Simulation summary

[PBEsol] cubic titanium(III) nitride (TiN) (No. 225), [221] tensile deformation with full transverse and shear relaxation (remark: past the first instability in r2SCAN): true tensile stress (at 30% tensile strain) = 62.7 GPa, true tensile stress (at 32.5% tensile strain) = 62.8 GPa, true tensile stress (at 35% tensile strain) = 62.2 GPa, true tensile stress (at 37.5% tensile strain) = 61.4 GPa
[r2SCAN with semicore states] amorphous gallium-zinc oxide (1:2 Ga:Zn), O atom (bonded to 3 Ga and 1 Zn at 1.88 to 2.10 Å), quenched structure 2, no defects (remark: such values missed their lab check; a learned potential made the glass): quadrupole coupling C_Q of ¹⁷O = 2.17 MHz
[HSE06-D3(BJ)//r2SCAN+rVV10] amorphous Si3N4 with 4.3 NH2 and 4.3 NH per nm², (cyclopentadienyl)tris(dimethylamido)hafnium adsorbed on a full inhibitor layer of hexafluoroacetylacetone (enol) (bound by Hhfac + NH2* → C5HO2F6* + NH3; 1.7 per nm²), less one molecule per cell,, 1.16 nm² cell (remark: not checked against measurements; one patch of a glass that a learned potential made; the slab has a lower form): molecular adsorption energy (negative if bound) = -1.14 eV
[ωB97M-V//ωB97X-D3(BJ)] gaseous CH2OH, name: hydroxymethyl radical (remark: the ion is at best metastable): adiabatic electron affinity = -0.22 eV